Relaxed structures from a DFT study of gaseous CoEt(CO)4; name: tetracarbonyl(ethyl)cobalt

They can include metastable forms and fragments. An ion may have rearranged or come apart. Learned potentials proposed many of the starting structures.

The neutral form of CoEt(CO)4 (6 C, 1 Co, 5 H and 4 O atoms, singlet), relaxed in ωB97X-D3(BJ):
16
pbc="F F F"
Co -0.321 -0.247 0.914
C 0.769 0.87 -1.716
C 0.116 -0.36 -1.091
H 0.135 1.767 -1.639
H 0.959 0.699 -2.79
H 1.737 1.114 -1.252
H 0.768 -1.236 -1.229
H -0.827 -0.586 -1.613
C -0.707 -0.148 2.68
O -0.949 -0.084 3.789
C -0.949 -1.927 0.677
O -1.325 -2.979 0.459
C 1.46 -0.041 1.115
O 2.591 0.066 1.196
C -1.39 1.123 0.428
O -2.066 1.968 0.071

The cation of CoEt(CO)4 (6 C, 1 Co, 5 H and 4 O atoms, charge +1, doublet), relaxed in ωB97X-D3(BJ):
16
pbc="F F F"
Co -0.16 -0.086 0.838
C 0.713 1.014 -1.68
C 0.049 -0.258 -1.17
H 0.113 1.917 -1.485
H 0.842 0.948 -2.773
H 1.714 1.177 -1.25
H 0.647 -1.155 -1.389
H -0.942 -0.419 -1.619
C -0.234 0.341 2.72
O -0.273 0.597 3.813
C -1.004 -1.866 0.959
O -1.472 -2.886 0.914
C 1.651 -0.663 0.855
O 2.714 -1.025 0.834
C -1.716 0.901 0.369
O -2.64 1.462 0.062

The anion of CoEt(CO)4 (6 C, 1 Co, 5 H and 4 O atoms, charge -1, doublet), relaxed in ωB97X-D3(BJ):
16
pbc="F F F"
Co -0.938 -0.576 0.886
C 1.056 1.024 -1.766
C 1.37 -0.049 -0.721
H -0.034 1.135 -1.886
H 1.485 0.775 -2.752
H 1.461 1.998 -1.449
H 2.463 -0.144 -0.58
H 0.975 -1.026 -1.048
C -0.548 -1.287 2.454
O -0.285 -1.698 3.503
C -1.968 -1.81 0.071
O -2.678 -2.592 -0.406
C 0.751 0.35 0.649
O 1.378 1.166 1.314
C -1.934 0.879 0.857
O -2.555 1.856 0.875
